DFT results

crystal	symmetry	case	functional	remark	result
NbPd$_2$Al$_3$	P4/mmm, #123	substitutional vanadium impurity at the niobium site, 1/4 substitution	MS-B86bl	doubtful: it includes the strain energy of another functional's geometry	substitution energy E$_{sub}$ 0.39 eV
Sb$_6$Se$_4$S$_2$Te$_3$	P$\bar{1}$, #2	-	PET-OMat-S+D3(BJ) (machine-learned potential)	doubtful: it relaxed to a cell whose proportions differ from the given one's by over 8%	volume 27.7 A^3/atom
anti-NiAs-type rhodium monoboride	-	-	DFT (PBEsol)	-	DOS near E$_F$ (about ±0.4 eV) 0.131 states/eV per atom
Hf$_3$TaN$_4$	Pmm2, #25	point defect $\mathrm{C_{i}}^{0}$, 32-atom supercell	r2SCAN meta-GGA	-	maximum host-atom displacement Δr$_{max}$ 1.457 Å
HfTaC$_2$(100) surface	P4/nmm, #129	9.6 Å slab	PET-OMat-S (machine-learned potential)	-	E$_{surf}$ 3.09 J/m^2
Ag$_3$SbF$_{12}$	P$\bar{1}$, #2	point defect $\mathrm{V_{F}}^{0}$ (site 4 of 6), 32-atom supercell	HSE06 hybrid DFT	doubtful	total spin moment per cell 1 Bohr magnetons
In$_2$Ga$_4$Te$_5$Se	-	point defect $\mathrm{Se_{Te}}^{0}$ (site 5 of 5) in a sheet, 36-atom supercell	HSE06 hybrid DFT	-	thickness t measured between outermost atomic centres 5.447 Å; mean outward displacement of first-shell atoms from the defect site -0.062 Å; maximum host-atom displacement Δr$_{max}$ 0.100 Å
TlInTe	Cmc21	-	MS1	-	DOS near E$_F$ (about ±0.4 eV) 0.251 states/eV per atom
chromium gallium carbide MAX phase	P6$_3$/mmc, #194	point defect $\mathrm{Mg_{Ga}}$, 1/8 substitution	DFT (PBEsol)	-	lattice constant a 2.831 Å; c 12.49 Å; average distance from the dopant site to its 12 nearest neighbors 2.769 Å; ΔV$_{atom}$/V$_{atom}$ 0.847 %
Ga4Al2P3Sb3	P3m1	Zn substituting for Ga (site 4 of 4), 1 in 12	HISS	doubtful	total spin moment per cell 0.000 Bohr magnetons; maximum atom-resolved spin moment 0.070 Bohr magnetons
Si$_3$Te$_4$	C2/m, #12	-	mTASK	-	DOS near E$_F$ (about ±0.4 eV) 0.270 states/eV per atom
ordered Mg$_{0.5}$Cd$_{0.5}$S$_{0.5}$Te$_{0.25}$Se$_{0.25}$	Pm, #6	-	mTASK	-	electron band mass 0.28 m_0
Ti$_5$Mn$_4$Co(110) surface	P4/mmm, #123	6.2 Å slab	DFT (PBEsol)	doubtful	net magnetization 0.50 μB per atom
Y$_2$SnN	R$\bar{3}$m, #166	point defect $\mathrm{V_{Sn}}^{0}$, 28-atom host supercell, chemical potentials taken from the elemental phases	PET-OMat-S (machine-learned potential)	-	E$_{form}$ 1.79 eV
Ca$_2$IrPdZn	Imm2, #44	-	r2SCAN-L	doubtful: it includes the strain energy of another functional's geometry	formation energy per atom -0.60 eV per atom
Ga$_4$Al$_2$PAs$_5$	R3, #146	-	r2SCAN meta-GGA	-	lattice constant a 6.880 Å; c 19.64 Å